Computed values

At the transition-state theory on ωB97M-V//r²SCAN+rVV10 level, tricarbonyl(trimethylenemethane)ruthenium adsorbed on a full inhibitor layer of 1,2,4-triazole (bound by triazole + OH* → C2H2N3* + H2O; 3.4 per nm²) on amorphous SiO2 with 4.1 OH per nm² (1.45 nm² cell, gas at 10 Pa) (remark: not checked against measurements; one patch of a glass that a learned potential made; the slab has a lower form; with estimated vibrations) shows a log10 of the equilibrium fractional coverage by the intact molecule, ignoring reactions (250 °C) of -8.3.